ZrGeO<sub>4</sub> (Cmmm, No. 65) (ε<sub>biax</sub> = +1.5% in the (001) plane) was studied in WC, where its total energy per atom referenced to zero strain equals 5.471 meV atom⁻¹ and its mean in-plane stress σ<sub>∥</sub> (positive = tensile) equals 5.375 GPa.
Within PBEsol, antifluorite Ca<sub>2</sub>Ge (ε<sub>biax</sub> = +0.75% in the (001) plane) is found to have a total energy per atom referenced to zero strain of 0.952 meV atom⁻¹ and a mean in-plane stress σ<sub>∥</sub> (positive = tensile) of 0.684 GPa.
Ruddlesden-Popper Ba2SnO4 (I4/mmm) (-1% uniaxial strain along [001]) was studied in PBEsol, where its total energy per atom referenced to zero strain equals 0.892 meV atom⁻¹ and its uniaxial stress (+ tensile, − compressive) equals -1.688 GPa.
Ga<sub>2</sub>AlN<sub>3</sub> (P3m1, No. 156) (+3% strain along the [0001] axis, no transverse cell relaxation) was studied in rVV10, where its total energy per atom referenced to zero strain equals 11.54 meV atom⁻¹ and its uniaxial stress (+ tensile, − compressive) equals 10.59 GPa.
hexagonal CdTe (+1% strain along the [0001] axis, no transverse cell relaxation) was studied in bond-order (force field), where its total energy per atom referenced to zero strain equals 0.661 meV atom⁻¹ and its uniaxial stress (+ tensile, − compressive) equals 0.623 GPa.
Within r2SCAN, InGa3P3As (Amm2) (-0.5% uniaxial strain along [001]) is found to have a total energy per atom referenced to zero strain of 0.150 meV atom⁻¹ and a uniaxial stress (+ tensile, − compressive) of -0.432 GPa.
BaSeSO<sub>6</sub> (R3, No. 146) (ε<sub>biax</sub> = -0.8% in the (0001) plane) was studied in rVV10, where its total energy per atom referenced to zero strain equals 0.305 meV atom⁻¹ and its mean in-plane stress σ<sub>∥</sub> (positive = tensile) equals -0.293 GPa.
Within PBEsol, Ga2AlP3 (I-4m2) (+1% biaxial strain in the (001) plane) is found to have a total energy per atom referenced to zero strain of 1.650 meV atom⁻¹ and a mean in-plane stress σ<sub>∥</sub> (positive = tensile) of 1.314 GPa.
β-cristobalite SiO<sub>2</sub> (I-42d, No. 122) (+3% strain along the [100] axis, no transverse cell relaxation) was studied in mBEEF, where its total energy per atom referenced to zero strain equals 4.231 meV atom⁻¹ and its uniaxial stress (+ tensile, − compressive) equals 3.228 GPa.
Within TM, antifluorite Mg<sub>2</sub>Si (ε<sub>biax</sub> = +2% in the (111) plane) is found to have a total energy per atom referenced to zero strain of 6.969 meV atom⁻¹ and a mean in-plane stress σ<sub>∥</sub> (positive = tensile) of 2.599 GPa.
Within vdW-DF3-opt2, Si<sub>4</sub>C<sub>3</sub>Ge (I-42m, No. 121) (+1% axial strain in the [110] direction) is found to have a total energy per atom referenced to zero strain of 1.175 meV atom⁻¹ and a uniaxial stress (+ tensile, − compressive) of 3.079 GPa.
Within SOGGA, Na<sub>2</sub>GeN<sub>2</sub> (I4/mmm, No. 139) (ε<sub>biax</sub> = +1.5% in the (100) plane) is found to have a total energy per atom referenced to zero strain of 2.413 meV atom⁻¹ and a mean in-plane stress σ<sub>∥</sub> (positive = tensile) of 1.663 GPa.
Within vdW-DF-cx, WSe<sub>3</sub> (Pm-3m, No. 221) (ε<sub>biax</sub> = +0.8% in the (001) plane) (remark: doubtful) is found to have a total energy per atom referenced to zero strain of 1.604 meV atom⁻¹.
Y<sub>2</sub>Fe<sub>4</sub>Si<sub>3</sub>Ge (Amm2, No. 38) ((001) biaxial strain, ε<sub>∥</sub> = +2.4%, ε<sub>⊥</sub> = 0) was studied in PET-OMat-S (machine-learned potential), where its total energy per atom referenced to zero strain equals 15.66 meV atom⁻¹ and its mean in-plane stress σ<sub>∥</sub> (positive = tensile) equals 6.499 GPa.
Within rMS-RPBEl, SrMg<sub>3</sub>SnN<sub>4</sub> (Cm, No. 8) ((001) biaxial strain, ε<sub>∥</sub> = +2.25%, ε<sub>⊥</sub> = 0) is found to have a total energy per atom referenced to zero strain of 8.857 meV atom⁻¹ and a mean in-plane stress σ<sub>∥</sub> (positive = tensile) of 4.503 GPa.
ordered In<sub>0.25</sub>Ga<sub>0.75</sub>As (Pmm2, No. 25) (ε<sub>biax</sub> = +1% in the (010) plane) was studied in AM05, where its total energy per atom referenced to zero strain equals 1.905 meV atom⁻¹ and its mean in-plane stress σ<sub>∥</sub> (positive = tensile) equals 1.178 GPa.
In3Al2As3Sb2 (R3m) (+1.5% biaxial strain in the (10-10) plane) was studied in PBEsol, where its total energy per atom referenced to zero strain equals 3.645 meV atom⁻¹ and its mean in-plane stress σ<sub>∥</sub> (positive = tensile) equals 1.421 GPa.
Within PET-OMAD-S+D3(BJ) (machine-learned potential), alpha-AgGaO<sub>2</sub> (-3% axial strain in the [1-100] direction) is found to have a total energy per atom referenced to zero strain of 7.198 meV atom⁻¹ and a uniaxial stress (+ tensile, − compressive) of -6.578 GPa.
NbFeSb half-Heusler (ε<sub>biax</sub> = -1% in the (001) plane) was studied in r2SCAN, where its total energy per atom referenced to zero strain equals 4.485 meV atom⁻¹ and its mean in-plane stress σ<sub>∥</sub> (positive = tensile) equals -4.004 GPa.
Within HISS+SOC, TaTe<sub>4</sub> (P4/mcc, No. 124) (+1.6% axial strain in the [001] direction) is found to have a total energy per atom referenced to zero strain of 2.298 meV atom⁻¹ and a uniaxial stress (+ tensile, − compressive) of 1.604 GPa.
Within r2SCAN, CrSi<sub>2</sub> (Fddd, No. 70) (ε<sub>biax</sub> = +2% in the (001) plane) is found to have a total energy per atom referenced to zero strain of 9.535 meV atom⁻¹ and a mean in-plane stress σ<sub>∥</sub> (positive = tensile) of 6.304 GPa.
Be2STe (I-42d) (+2.4% biaxial strain in the (001) plane) was studied in r2SCAN, where its total energy per atom referenced to zero strain equals 8.481 meV atom⁻¹ and its mean in-plane stress σ<sub>∥</sub> (positive = tensile) equals 3.007 GPa.
Within PET-OMat-S (machine-learned potential), Sc<sub>2</sub>C (P-3m1, No. 164) ((0001) biaxial strain, ε<sub>∥</sub> = +1%, ε<sub>⊥</sub> = 0) is found to have a total energy per atom referenced to zero strain of 2.523 meV atom⁻¹ and a mean in-plane stress σ<sub>∥</sub> (positive = tensile) of 2.204 GPa.
WC-type NbN (strained +4.5% in shear between [11-20] and [1-100]) was studied in SevenNet-l3i5 (machine-learned potential), where its total energy per atom referenced to zero strain equals 10.18 meV atom⁻¹ and its tangential stress equals 6.544 GPa.